{"formula": "Li2InAlTe4", "sg": "I-4", "case": "(100) surface", "xc": "r2SCAN+rVV10", "γ_surf [J m⁻²]": 0.56}
{"formula": "Bi₂₄RhSb₇Se₄₈", "sg": "Cm", "xc": "r2SCAN+rVV10", "total magnetic moment per atom [μ_B/atom]": 0.00}
{"formula": "MgSc₂O₄", "sg": "Fd3̄m", "xc": "HSE", "theoretical smallest direct band-gap energy E_g,dir [eV]": 5.72}
{"formula": "MgMo₂O₄ (110)", "sg": "Fd3̄m", "case": "on: cation", "xc": "r2SCAN+U", "remark": "with the H2O split", "adsorption energy E_ads of H₂O on a surface metal or metalloid cation [eV]": -2.63, "E_ads(CO) − E_ads(H₂O) on a metal or metalloid ion [eV]": 1.05}
{"formula": "CaAg₈Zn₄", "sg": "I4/mmm", "xc": "GGA-PBEsol", "total magnetic moment per atom [μ_B/atom]": 0.00}
{"formula": "ZrNi₂Si₂ (103)", "sg": "I4/mmm", "case": "slab: large", "xc": "r²SCAN", "E_ads(H) from r2SCAN [eV]": -0.19, "E_ads(N) from r2SCAN [eV]": -1.12, "r²SCAN adsorption energy difference ΔE_H* − ΔE_N* [eV]": 0.93}
{"formula": "Y₃ZrN₄ (100)", "sg": "Pm3̄m", "xc": "the study of adsorption in HSE06 (starting from r2SCAN's structures)", "E_ads(O) from HSE06 [eV]": -0.731}
{"formula": "ordered Pd₂Ge₀.₅Si₀.₅ (210)", "sg": "Pnma", "xc": "r²SCAN", "vacuum work function [eV]": 4.84}
{"formula": "Mn₃Co₄Si", "sg": "I4/mmm", "xc": "r²SCAN", "compression modulus [GPa]": 220}
{"formula": "BiSb₃Te₃S₃", "sg": "Cm", "xc": "r2SCAN+rVV10", "mass density [g/cm3]": 5.88, "formation energy ΔE_cp relative to the most competing phases [meV atom⁻¹]": 31, "cohesive energy per atom [eV atom⁻¹]": 3.00}
{"formula": "Ba₂Y₂O₅", "sg": "C2/m", "case": "lithium replacing yttrium", "xc": "r2SCAN, against HSE06's band edges", "ionization energy of the deepest defect level, measured from the nearer band edge [eV]": 1.46}
{"formula": "Zr₂CoSi₂ (201̄)", "sg": "C2/m", "xc": "RPBE", "E_ad of H using RPBE [eV]": -0.495}
{"formula": "Pt₂Ag", "sg": "P3̄m1", "xc": "r²SCAN", "mass density [g/cm3]": 17.48, "formation energy ΔE_cp relative to the most competing phases [meV atom⁻¹]": 34, "cohesive energy per atom [eV atom⁻¹]": 4.75, "DOS at E_F [per eV per atom]": 0.94}
{"formula": "Zn₇Ga₁₆SnGe₈N₃₂", "sg": "I4̄2m", "xc": "r2SCANh", "theoretical band gap including spin-orbit coupling [eV]": 0.86, "mass density [g/cm3]": 6.15, "formation energy ΔE_cp relative to the most competing phases [meV atom⁻¹]": 63}
{"formula": "Ba₂Cu₄ThO₈", "sg": "Cmmm", "xc": "r²SCAN", "volume [Å3/atom]": 13.9}
{"formula": "CsTaS₃", "sg": "P6₃mc", "xc": "r²SCAN", "total magnetic moment per atom [μ_B/atom]": 0.00}
{"formula": "Mg₂Pd₅Tl", "sg": "Pbam", "xc": "r²SCAN", "ΔE_f [eV atom⁻¹]": -0.53}
{"formula": "CoIr (101)", "sg": "Pmma", "xc": "r²SCAN", "vacuum work function [eV]": 4.74}
{"formula": "Al₄GeO₈", "sg": "C2/m", "xc": "r2SCAN (on a learned potential's structures, which DFT didn't relax again where its forces were small, with any size correction from that potential's own relaxations)", "E_m (H_i, lowest-barrier path) [eV]": 0.857}
{"formula": "Tl2ZrO3", "sg": "P21/m", "xc": "vdW-DF-cx", "mass density [g/cm3]": 8.55, "formation energy ΔE_cp relative to the most competing phases [meV atom⁻¹]": 54}
{"formula": "neodymium gallium borate (NdGa₃(BO₃)₄)", "sg": "R32", "xc": "HSE", "remark": "4f levels left out", "theoretical smallest direct band-gap energy E_g,dir [eV]": 6.80, "theoretical band gap including spin-orbit coupling [eV]": 6.61}
{"formula": "chalcopyrite silver aluminium selenide", "xc": "HSE", "theoretical smallest direct band-gap energy E_g,dir [eV]": 2.32, "theoretical band gap including spin-orbit coupling [eV]": 2.28, "observed": "band gap = 2.55 eV (chalcopyrite)"}
{"formula": "HfMn₆Ge₆ (101̄0)", "sg": "P6/mmm", "xc": "RPBE", "γ_surf [J m⁻²]": 1.41}
{"formula": "CaHg₂Te₃", "sg": "Cc", "xc": "r2SCAN+rVV10", "ΔE_f [eV atom⁻¹]": -0.62}